Computed values

formula & symmetry & case & functional & remark & result \\
\hline
Al6Cu5 & Immm & - & DFT (r2SCAN) & - & calculated band-gap energy 0.00 eV \\
spinel Al2CdS4 & - & (100) face & DFT (r2SCAN) & - & surface energy per unit area 0.66 J/m^2 \\
Ba2Hf3S8 & C2/m & - & r2SCAN+rVV10 & - & formation enthalpy -2.03 eV/atom \\
Co2FeB & Pnma & (110) face & RPBE & on (110), S next to Co, H to Co and Fe & E_ads(dissociated H2S, adjacent fragments, RPBE) -1.46 eV \\
HgCd3Se4 & P-43m & neutral Se vacancy, Se-rich & r2SCAN+rVV10 & - & defect formation enthalpy ΔHf 2.29 eV \\
ZnCe2 & I4/mmm & - & DFT (r2SCAN) & - & net magnetic moment μ 0.97 Bohr magnetons per atom \\
sulvanite NbCu3S4 & P-43m & - & r2SCANh & - & net magnetic moment μ 0.00 Bohr magnetons per atom \\
Al4GeTe4 & I-4 & neutral tellurium monovacancy & r2SCAN+rVV10 & - & change in total cell magnetization due to one vacancy 0.00 μB \\